DFT results

crystal; symmetry; system; theory; result
cobalt antimony sulfide; P2_13, cubic; -; r2SCAN; "G 93 GPa; Young's modulus 221 GPa"
ThAgPO; R-3m; -; r2SCAN; incompressibility 117 GPa
Sn2Ti; P6_222, hexagonal; (10-10) face; r2SCAN; surface formation energy 1.02 J/m^2
Sr12Ga8Al6O32Te; I-4; -; HSE06; theoretical bandgap 2.35 eV